DFT results

| Compound | Symmetry | Functional | Formation enthalpy [eV per atom] |
|---|---|---|---|
| Na2ZnSi2O6 | Fdd2 | r²SCAN | -2.55 |
| RbMnZrF7 | Cmcm | r2SCAN+U | -3.59 |
| copper tin oxide (Cu2SnO3) | Imm2 | r²SCAN | -0.85 |
| BaSn(BO3)2 | R-3 | r²SCAN | -2.61 |